| Compound | Symmetry | Case | Method | Remark | ΔE_sub [eV] |
|---|---|---|---|---|---|
| TaCoNiSi3 | R3m | Au substituting for Co, 1 in 4 | HSE06 | doubtful: it includes the strain energy of another functional's geometry | 2.21 |
| SrRuSn3 | I4mm | Al substituting for Sn (6-fold site), 1 in 15 | HSE06 | - | -0.08 |
| VAl4O7 | Cmcm | Nb on the vanadium site (Nb_{V}), site fraction 1/4 | r2SCAN+D3(BJ) | doubtful: it includes the strain energy of another functional's geometry | 1.96 |
| In3Ga3P4As2 | P1 | Si on the As site (Si_{As}) (site 1 of 2), site fraction 1/6 | r2SCAN | - | 1.78 |
| CV2 | P-3m1 | Cl on the C site (Cl_{C}), site fraction 1/9 | PET-MAD-S 1.6 (machine-learned potential) | - | 2.49 |
| sodium hydrogen sulfide | R3m | Sb on the S site (Sb_{S}), site fraction 1/12 | HSE06 | doubtful: it includes the strain energy of another functional's geometry | 3.43 |
| Bi2Si3O9 | P63/m | Rh substituting for Bi, 1 in 4 | SevenNet-0 (machine-learned potential) | - | 3.66 |
| V3CoNi2Si3 | P3m1 | Ga on the Si site (Ga_{Si}) (site 2 of 3), site fraction 1/12 | PBEsol | doubtful: the cells may be in different spin or electronic states, so their differences needn't come from the stated change | 0.52 |
| Nb2AlC MAX phase | - | Cd on the Al site (Cd_{Al}), site fraction 1/8 | HSE06 | doubtful: it includes the strain energy of another functional's geometry | 1.19 |
| Ca6AuZn5 | C2/m | Mg on the Zn site (Mg_{Zn}) (next to 8 Ca), site fraction 1/15 | PBEsol | - | 0.34 |
| Mg8LaZn4 | C2/m | Al on the Mg site (Al_{Mg}) (12-fold site), site fraction 1/16 | r2SCAN | - | -0.15 |
| CsBeBr3 | C2/m | Se substituting for Br (5-fold site), 1 in 24 | WC | doubtful: it includes the strain energy of another functional's geometry | 2.66 |
| Pt4Pd3Al | C2/m | In on the Al site (In_{Al}), site fraction 1/4 | HSE06 | doubtful: it includes the strain energy of another functional's geometry | 1.37 |
| Cd5ZnS3Te3 | Cm | Ga on the Cd site (Ga_{Cd}) (site 2 of 5), site fraction 1/15 | rev-vdW-DF2 | doubtful: it includes the strain energy of another functional's geometry | 0.76 |
| Cu3Au-type Pt3Sn | - | Ca on the Sn site (Ca_{Sn}), site fraction 1/8 | MACE-MPA-0 (machine-learned potential) | - | -0.93 |
| ordered NbWGe1.5Si2.5 | Pmm2 | Bi on the Ge site (Bi_{Ge}) (site 2 of 3), site fraction 1/6 | PBEsol | - | 2.43 |
| Ta2Ni9Al | P4/mmm | Mn on the Ta site (Mn_{Ta}), site fraction 1/8 | PBEsol | - | -0.21 |
| CaPd2Sn | P63/mmc | Zn on the Sn site (Zn_{Sn}), site fraction 1/8 | rev-vdW-DF2 | doubtful: it includes the strain energy of another functional's geometry | 0.21 |
| Pd9Au2Zn | P4/mmm | Li substituting for Pd (site 1 of 4), 1 in 18 | r2SCAN | - | -0.93 |
| In5AlP2As4 | P3m1 | Sb on the P site (Sb_{P}) (next to 3 Al and 1 In), site fraction 1/8 | PET-OMAD-S (machine-learned potential) | - | 0.34 |
| Ca3Pt7Zn2 | C2/m | Cd on the Zn site (Cd_{Zn}), site fraction 1/6 | MACE-MPA-0 (machine-learned potential) | - | 0.87 |
| Pd5Se2 | P-1 | P on the Se site (P_{Se}), site fraction 1/8 | PBEsol | - | -1.03 |
| ordered ZnS0.75Se0.25 | R3m | Hg on the Zn site (Hg_{Zn}) (site 3 of 4), site fraction 1/16 | r2SCAN | - | 1.66 |
| PtSi2 | Fm-3m | Zn on the Pt site (Zn_{Pt}), site fraction 1/16 | r2SCAN | - | 3.74 |